Computed values

[DFT-r2SCAN] K₂AlF₆ (P3̄m1, no. 164): E_f = -3.09 eV/atom
[WC] Ni₇Ge₂Si₂ (P3m1, no. 156): near-Fermi-level density of states (DOS, window half-width ≈ 0.4 eV) = 0.528 states/eV per atom
[DD-r²SCANH] SbGaCl₆ (R3̄, no. 148): computed bandgap energy = 3.42 eV
[SCAN] WPt7 (I4/mmm): near-Fermi-level density of states (DOS, window half-width ≈ 0.2 eV) = 1.010 states/eV per atom